Computed values

Compound  Symmetry  Case  Method  Remark  Result
PtTeCl$_2$  No. 2  -  rVV10  -  compression modulus 30 GPa
Y3ScC2Se2  P3m1  (11-20) surface, 7.3 Å film  r²SCAN  -  electron affinity χ 2.47 eV
TiWCr$_2$N$_2$  No. 99  (110) surface plane, slab thickness = 6.2 Å  LDA  -  calculated VBM–CBM gap 0.00 eV
Zr6O3N  R3  -  MACE-MPA-0 (machine-learned potential)  -  compression modulus 194 GPa
Ta$_5$W  No. 123  (101) surface plane, slab thickness = 12.4 Å  r²SCAN+SOC  -  work function φ 3.83 eV
Ba$_2$Mg$_2$Ga  No. 15  (001) surface plane, slab thickness = 11.2 Å  HISS  doubtful: it includes the strain energy of another functional's geometry  surface energy 0.52 J/m²
ScTi$_3$  No. 194  lutetium dopant on a scandium site, 1 out of 6  WC  -  density of states within about 0.4 eV of the Fermi energy 1.305 states/eV per atom
half-Heusler VRuSb  -  iridium dopant on a ruthenium site, 1 out of 8  LDA+U  -  total magnetization of the cell 1 μB; largest local magnetic moment (spin contribution) 0.336 μB
Zn$_2$SeTe  No. 122  (110) surface plane, slab thickness = 14.5 Å  PBEsol  -  electron affinity χ 3.79 eV
Zr$_4$CrZn$_3$  No. 123  -  MACE-MPA-0 (machine-learned potential)  -  compression modulus 102 GPa
SrWO$_4$  No. 15  calcium dopant on a strontium site, 1 out of 4  HSE06  -  calculated widest DOS gap near the Fermi level E$_F$ 5.852 eV; calculated ε(lowest unoccupied) − ε(highest occupied) 5.852 eV
V10Ge7  P-31m  In substituting for Ge (12-fold site), 1 in 14  r²SCAN  -  energy of substitution 1.61 eV